Au2Ge2MgSr (C2/m, #12); hybrid DFT (HSE06) (remark: doubtful); DOS within ~0.4 eV of EF: 0.326 states/eV per atom
Cu6PdPt5 (P2/m, #10); r²SCAN+D3(BJ)-ATM; DOS within ~0.4 eV of EF: 0.959 states/eV per atom
CuSiZr (Pnma, #62), Mn atom occupying a Cu lattice site, 1 in 8; r²SCAN+SOC; DOS within ~0.4 eV of EF: 0.456 states/eV per atom
AuLa2PtZn4 (Amm2, #38), neutral missing La atom (next to 3 Au and 10 Zn), 32-atom cell; DFT (r2SCAN); DOS within ~0.4 eV of EF: 0.523 states/eV per atom